Computed values

compound; space group; system; theory; remark; result
Au4Si; C2221; -; rMS-RPBEl; doubtful: it includes the strain energy of another functional's geometry; E_f -0.06 eV atom⁻¹
CdHgS2; Pna21; (100) surface, 7.2 Å film; PET-MAD-S 1.6 (machine-learned potential); -; E_surf 0.30 J/m^2